Computed values

Compound & Symmetry & Case & Theory & Result \\
\hline
CuIr7 & Fm-3m & - & OFR2 & density of states N(E) averaged over approximately E$_F$ ± 0.2 eV 1.366 states/eV per atom \\
GaAl3P2As2 & Amm2 & -2.4% biaxial strain in the (010) plane & PBEsol & computed bandgap energy 0.93 eV \\
YPo & P63/mmc & - & PET-MAD-S 1.6 (machine-learned potential) & bulk modulus B$_0$ 53 GPa \\
orthorhombic LaAuSe$_2$ & Pnnm & - & HSE06 & volume 28.8 Å³ per atom \\